Simulation summary

Si-on-Al substitutional defect at a CsCl-type RuAl Σ5 (310)[001] symmetric tilt CSL boundary, segregant areal density 1.18 nm^-2 by LAK + Landauer transport (remark: the same calculation in r2SCAN missed its lab check on pure metals' clean boundaries; may not be converged) -> Δγ_GB (specific resistance change from the clean GB) 0.070 fΩ m², specific resistance 2.64 fΩ m², mean electron reflectance 77.4 %, G/A (Landauer) 0.2935 ×10¹⁵ S/m²
H at the Σ11 (113)[1-10] symmetric tilt grain boundary in fcc Cu, interstitial, 1.18 solute atoms per nm² by PBEsol + Landauer transport (remark: the same calculation in r2SCAN missed its lab check on pure metals' clean boundaries; may not be converged) -> Δγ_GB (specific resistance change from the clean GB) 0.0179 fΩ m², specific resistance 0.0829 fΩ m², mean electron reflectance 8.61 %, G/A (Landauer) 1.038 ×10¹⁵ S/m²
Cu at the (10-12)[1-210] symmetric tilt boundary in hexagonal close-packed Ru, on Ru sites, solute coverage 5.84 atoms/nm² by r²SCAN + Landauer transport (remark: this method missed its lab check on pure metals' clean boundaries; may not be converged) -> Δγ_GB (specific resistance change from the clean GB) 0.035 fΩ m², specific resistance 0.579 fΩ m², mean electron reflectance 50.2 %, G/A (Landauer) 0.8670 ×10¹⁵ S/m²
Mg substituting for Mo at the (112)[1-10] symmetric tilt grain boundary in C11b MoSi2, 1.22 solute atoms per nm² by r²SCAN + Landauer transport (remark: this method missed its lab check on pure metals' clean boundaries; the functionals differ widely on the added resistance; may not be converged; sensitive to the cell, as the crystal has few channels) -> Δγ_GB (specific resistance change from the clean GB) -0.3 fΩ m², specific resistance 14.6 fΩ m², mean electron reflectance 65.4 %, G/A (Landauer) 0.04491 ×10¹⁵ S/m²
B at the Σ9 (114)[1-10] symmetric tilt boundary in body-centred cubic Mo, interstitial dopant, areal concentration 1.19×10¹⁸ m⁻² by r²SCAN + Landauer transport (remark: this method missed its lab check on pure metals' clean boundaries) -> Δγ_GB (specific resistance change from the clean GB) -0.017 fΩ m², specific resistance 0.874 fΩ m², mean electron reflectance 51.8 %, G/A (Landauer) 0.5926 ×10¹⁵ S/m²
Cu at the Σ5(001) twist GB in fcc Rh, on Rh sites, solute coverage 1.38 atoms/nm² by LAK + Landauer transport (remark: the same calculation in r2SCAN missed its lab check on pure metals' clean boundaries; may not be converged) -> Δγ_GB (specific resistance change from the clean GB) 0.023 fΩ m², specific resistance 0.398 fΩ m², mean electron reflectance 48.9 %, G/A (Landauer) 1.227 ×10¹⁵ S/m²
B at the Σ7 (321)[-111] symmetric tilt grain boundary in fcc Ir, interstitial, 3.62 solute atoms per nm² by PBEsol + spin-orbit coupling + Landauer transport (remark: the same calculation in r2SCAN missed its lab check on pure metals' clean boundaries; may not be converged) -> Δγ_GB (specific resistance change from the clean GB) -0.088 fΩ m², specific resistance 0.654 fΩ m², mean electron reflectance 55.6 %, G/A (Landauer) 0.8491 ×10¹⁵ S/m²
interstitial O at the asymmetric 52.2° grain boundary (3 -4 0)/(2 -11 10) (Σ75) in CsCl-type NiAl, site ranked 2 of 141 from the most stable by a learned potential, 0.81 solute atoms per nm² by PBEsol + Landauer transport (remark: the same calculation in r2SCAN missed its lab check on pure metals' clean boundaries; may depend on the cell's size; may not be converged) -> Δγ_GB (specific resistance change from the clean GB) 0.090 fΩ m², specific resistance 0.779 fΩ m², mean electron reflection probability for incidence from the (3 -4 0) grain 44.4 %, mean electron reflection probability for incidence from the (2 -11 10) grain 44.8 %, G/A (Landauer) 0.5727 ×10¹⁵ S/m²